Computed values

* Li2MnInS4 (P2/m, No. 10): r2SCAN meta-GGA abs(C_Q) for In 23.4 MHz, highest In NQR frequency 3.89 MHz
* Ra3MnThS6 (R-3c, No. 167): r²SCAN+rVV10 abs(C_Q) for S 2.63 MHz, highest S NQR frequency 1.36 MHz
* La2Cu4GaGe3 (P-4m2, No. 115): r2SCAN meta-GGA abs(C_Q) for Ga 36.4 MHz, highest Ga NQR frequency 18.2 MHz
* ZrTi2AgN (P4/mmm): r2SCAN meta-GGA abs(C_Q) for N 0.199 MHz, highest N NQR frequency 0.149 MHz
* CoCr2Te4 (C2/m): r2SCAN meta-GGA abs(C_Q) for Cr 1.13 MHz, highest Cr NQR frequency 0.567 MHz
* Zr3Ti2Ir3 (P63/mcm, No. 193): r2SCAN meta-GGA abs(C_Q) for Ti 17.1 MHz, highest Ti NQR frequency 3.66 MHz
* La3CrWO6S3 (P63/m, No. 176): r2SCAN meta-GGA abs(C_Q) for O 2.30 MHz, highest O NQR frequency 0.622 MHz, sulfur electric field gradient (V_zz) -5.25 ×10²¹ V/m², S quadrupolar asymmetry parameter η_Q 0.50, abs(C_Q) for S 8.80 MHz, highest S NQR frequency 4.58 MHz
* Ti4ZnN2 (Cmcm, No. 63): r2SCAN meta-GGA abs(C_Q) for N 0.244 MHz, highest N NQR frequency 0.215 MHz
* C42H30N2O2 (P-1, No. 2): r²SCAN+rVV10 abs(C_Q) for N 4.95 MHz, highest N NQR frequency 4.00 MHz
* Ca2Zn15Al2 (R-3m, No. 166): r2SCAN meta-GGA abs(C_Q) for Al 7.06 MHz, highest Al NQR frequency 2.12 MHz
* Y3InO (P4/nmm, No. 129): r2SCAN meta-GGA abs(C_Q) for O 1.94 MHz, highest O NQR frequency 0.581 MHz
* CaRuF5 (P21/c, No. 14): r2SCAN meta-GGA abs(C_Q) for Ru 208 MHz, highest Ru NQR frequency 62.1 MHz
* Sc4GaSbN (Cmcm, No. 63): r2SCAN meta-GGA abs(C_Q) for Sb 68.1 MHz, highest Sb NQR frequency 20.2 MHz, nitrogen electric field gradient (V_zz) 2.48 ×10²¹ V/m², N quadrupolar asymmetry parameter η_Q 0.01, abs(C_Q) for N 1.23 MHz, highest N NQR frequency 0.924 MHz
* VCrAl (C2/m, No. 12): r2SCAN meta-GGA abs(C_Q) for Cr 13.0 MHz, highest Cr NQR frequency 6.77 MHz, aluminum electric field gradient (V_zz) -2.23 ×10²¹ V/m², Al quadrupolar asymmetry parameter η_Q 0.15, abs(C_Q) for Al 7.89 MHz, highest Al NQR frequency 2.36 MHz
* Sr2InTiS5 (Cmc21): r2SCAN meta-GGA abs(C_Q) for Ti 39.3 MHz, highest Ti NQR frequency 8.41 MHz
* CaRh6Sb3As (P-6m2, No. 187): r2SCAN meta-GGA abs(C_Q) for Sb 150 MHz, highest Sb NQR frequency 39.8 MHz, arsenic electric field gradient (V_zz) -2.17 ×10²¹ V/m², As quadrupolar asymmetry parameter η_Q 0.00, abs(C_Q) for As 16.3 MHz, highest As NQR frequency 8.17 MHz
* Na2PdO2 (Immm, No. 71): r2SCAN meta-GGA abs(C_Q) for O 5.56 MHz, highest O NQR frequency 1.62 MHz
* Np2Ti2O5S2 (I4/mmm, No. 139): r2SCAN meta-GGA abs(C_Q) for S 1.56 MHz, highest S NQR frequency 0.779 MHz
* Rb3Sc2Cl9 (R-3c, No. 167): r²SCAN+rVV10 abs(C_Q) for Sc 6.04 MHz, highest Sc NQR frequency 1.29 MHz
* HgSbI3 (R-3, No. 148): r²SCAN+rVV10 abs(C_Q) for I 750 MHz, highest I NQR frequency 221 MHz
* MgPd2Ga (Cmcm, No. 63): r2SCAN meta-GGA abs(C_Q) for Pd 19.1 MHz, highest Pd NQR frequency 5.56 MHz, gallium electric field gradient (V_zz) 1.25 ×10²¹ V/m², Ga quadrupolar asymmetry parameter η_Q 0.44, abs(C_Q) for Ga 5.17 MHz, highest Ga NQR frequency 2.67 MHz
* TiTaP2 (P-3m1, No. 164): r2SCAN meta-GGA abs(C_Q) for Ta 1521 MHz, highest Ta NQR frequency 326 MHz, phosphorus electric field gradient (V_zz) 0.26 ×10²¹ V/m², P quadrupolar asymmetry parameter η_Q 0.00
* Mg2GaPN4 (Pmn21, No. 31): r2SCAN meta-GGA abs(C_Q) for Ga 13.6 MHz, highest Ga NQR frequency 7.85 MHz, phosphorus electric field gradient (V_zz) -0.87 ×10²¹ V/m², P quadrupolar asymmetry parameter η_Q 0.31
* Ni2GaSi (P4/mmm): r2SCAN meta-GGA abs(C_Q) for Ga 1.75 MHz, highest Ga NQR frequency 0.874 MHz, silicon electric field gradient (V_zz) 0.15 ×10²¹ V/m², Si quadrupolar asymmetry parameter η_Q 0.00
* C4H10BrNO (P21/c, No. 14): r²SCAN+rVV10 abs(C_Q) for N 0.980 MHz, highest N NQR frequency 0.960 MHz, bromine electric field gradient (V_zz) 5.74 ×10²¹ V/m², Br quadrupolar asymmetry parameter η_Q 0.57, abs(C_Q) for Br 42.9 MHz, highest Br NQR frequency 22.6 MHz
* lithium borocarbide (P63/mmc, No. 194): r2SCAN meta-GGA abs(C_Q) for B 2.85 MHz, highest B NQR frequency 1.42 MHz, carbon electric field gradient (V_zz) 3.28 ×10²¹ V/m², C quadrupolar asymmetry parameter η_Q 0.00
* Ca2MnTiO6 (P21/c): r²SCAN+U abs(C_Q) for Mn 2.31 MHz, highest Mn NQR frequency 0.686 MHz, titanium electric field gradient (V_zz) -0.44 ×10²¹ V/m², Ti quadrupolar asymmetry parameter η_Q 0.39, abs(C_Q) for Ti 2.65 MHz, highest Ti NQR frequency 0.558 MHz
* C13H12Cl2N4OS (P-1): r²SCAN+rVV10 abs(C_Q) for S 42.0 MHz, highest S NQR frequency 22.5 MHz
* AcWO4Br (C2/m, No. 12): r2SCAN meta-GGA abs(C_Q) for Br 45.3 MHz, highest Br NQR frequency 22.6 MHz
* NaSmS2 (R-3m, No. 166): r2SCAN meta-GGA abs(C_Q) for S 0.058 MHz, highest S NQR frequency 0.029 MHz
* La2ScNi9 (R-3m): r2SCAN meta-GGA abs(C_Q) for Sc 22.7 MHz, highest Sc NQR frequency 4.87 MHz
* CsTl2NbS4 (I-42m, No. 121): r²SCAN+rVV10 abs(C_Q) for S 4.04 MHz, highest S NQR frequency 2.28 MHz